{"formula": "FrRhF6", "sg": "R-3", "xc": "r²SCAN", "highest spin moment in any atom-centred sphere [Bohr magnetons]": 1.02}
{"formula": "CrTe2 (chromium ditelluride)", "sg": "C2/m, No. 12", "xc": "r2SCAN+rVV10", "highest spin moment in any atom-centred sphere [Bohr magnetons]": 3.24}
{"formula": "IrIn2O6", "sg": "Pnnm, No. 58", "xc": "r²SCAN", "highest spin moment in any atom-centred sphere [Bohr magnetons]": 1.05, "energy difference E_non-AM − EAM between the most stable non-altermagnetic and altermagnetic orders [meV per magnetic atom]": -73}
{"formula": "UCrCsO6", "sg": "P21/c, No. 14", "xc": "r2SCAN+U", "highest spin moment in any atom-centred sphere [Bohr magnetons]": 0.80, "splitting between spin-up and spin-down bands averaged over the top 1 eV of filled states [eV]": 0.010, "mean spin-splitting energy over the first 1 eV of the unoccupied bands [eV]": 0.007, "energy difference E_non-AM − EAM between the most stable non-altermagnetic and altermagnetic orders [meV per magnetic atom]": 0.0}
{"formula": "VNiPt6", "sg": "P4/mmm", "xc": "r²SCAN", "highest spin moment in any atom-centred sphere [Bohr magnetons]": 1.27}
{"formula": "EuLiGe2", "sg": "Pnma, No. 62", "xc": "r²SCAN", "highest spin moment in any atom-centred sphere [Bohr magnetons]": 6.76, "energy difference E_non-AM − EAM between the most stable non-altermagnetic and altermagnetic orders [meV per magnetic atom]": -0.9}
{"formula": "Fe8La21C12Sb7", "sg": "Fm-3m, No. 225", "xc": "r²SCAN", "highest spin moment in any atom-centred sphere [Bohr magnetons]": 1.75}
{"formula": "BaFePO5H", "sg": "P212121, No. 19", "xc": "r2SCAN+U", "highest spin moment in any atom-centred sphere [Bohr magnetons]": 3.36, "energy difference E_non-AM − EAM between the most stable non-altermagnetic and altermagnetic orders [meV per magnetic atom]": -0.3}
{"formula": "Ag2Cu3Cl8", "sg": "C2/m", "xc": "r2SCAN+U", "highest spin moment in any atom-centred sphere [Bohr magnetons]": 0.58}
{"formula": "Sr2Cu2NpS5", "sg": "C2/m", "xc": "r²SCAN", "highest spin moment in any atom-centred sphere [Bohr magnetons]": 3.00}
{"formula": "Mn2SnV3P6O24", "sg": "P1, No. 1", "xc": "r2SCAN+U", "highest spin moment in any atom-centred sphere [Bohr magnetons]": 4.34}
{"formula": "IrRh12Mn3", "sg": "P4/mmm, No. 123", "xc": "r²SCAN", "highest spin moment in any atom-centred sphere [Bohr magnetons]": 3.75}
{"formula": "Ti5Co4Rh", "sg": "P4/mmm", "xc": "r²SCAN", "highest spin moment in any atom-centred sphere [Bohr magnetons]": 1.49}
{"formula": "Zr2Fe3Ni", "sg": "P63/mmc", "xc": "r²SCAN", "highest spin moment in any atom-centred sphere [Bohr magnetons]": 2.50}
{"formula": "Ti3V3Pd2", "sg": "R32", "xc": "r²SCAN", "highest spin moment in any atom-centred sphere [Bohr magnetons]": 1.35}
{"formula": "CrAuTe2", "sg": "R-3m, No. 166", "xc": "r2SCAN+rVV10", "highest spin moment in any atom-centred sphere [Bohr magnetons]": 3.08}